B2GP-PLYP-D3(BJ)//ωB97X-D3(BJ) predicts that the gas-phase dissociative ionization e⁻ + ZnEt2(thf) → ZnEt2⁺ + THF + 2 e⁻ (thf: tetrahydrofuran) (remark: not checked against measurements) has a thermochemical threshold at 0 K of 8.44 eV.

r²SCAN on r²SCAN+rVV10 geometries gives one Cl2 molecule in Si₃₂P₄O₇₄ supercell representing PSG with Si/P = 8 (lowest-energy interstitial site of one cell, centre 2.92 Å from the nearest pristine host atom, shortest contact with the host Cl···O 2.89 Å) (remark: not checked against measurements; the glass is a bond-switching model) a binding energy of the dissolved species in the host (free gas as zero, negative if bound) of 0.00 eV.